First-principles data

Crystal  Space group  System  Functional  Result
Mg3MnO4  I4/mmm, #139  (100) face  r2SCAN+U  ionization potential 3.63 eV
SrRuO4  I41/a  u: 9.2, double counting: following, bands: r2scan, kelvin: 600  r2SCAN+DMFT at 600 K with U = 9.2 eV, paramagnetic  largest persistent on-site moment along one axis in the paramagnetic DMFT solution 1.30 μB; highest DMFT-calculated instantaneous local moment along the quantization axis 1.97 μB